{"formula": "PtYLiSi", "sg": "F-43m, No. 216", "xc": "vdW-DF-cx", "volume [A^3/atom]": 16.6}
{"formula": "ZnSr", "sg": "R-3m, No. 166", "xc": "PBEsol", "volume [A^3/atom]": 32.9}
{"formula": "Au4Si", "sg": "I-42m", "case": "-1.5% uniaxial strain along [110]", "xc": "r2SCAN", "volume [A^3/atom]": 18.0}
{"formula": "Ba4N2BrI", "sg": "R-3m, No. 166", "xc": "SCAN", "volume [A^3/atom]": 30.4}
{"formula": "InLuY2Mg2", "sg": "P-3m1, No. 164", "case": "-0.75% (0001) biaxial strain", "xc": "rev-vdW-DF2", "volume [A^3/atom]": 25.7}
{"formula": "SiGe", "sg": "P-6m2, No. 187", "case": "6 GPa", "xc": "PBEsol", "volume [A^3/atom]": 19.9}
{"formula": "LuOH", "sg": "R-3m, No. 166", "xc": "HSE06", "volume [A^3/atom]": 11.8}
{"formula": "SnPb3Te4", "sg": "P4/mmm, No. 123", "xc": "r2SCAN-L", "volume [A^3/atom]": 34.5}